First-principles data

[r2SCAN] TiNa₄O₄ (001) (space group Cmcm): surface energy γ = 0.69 J/m2
[r2SCAN] Os₄Ni₂Ca₂KP₆ (space group I4/mmm): theoretical density = 7.71 g/cm^3, E_compound − E_competing phases = 9 meV/atom, cohesive energy Ec = 5.19 eV per atom, DOS(EF) = 0.36 per eV per atom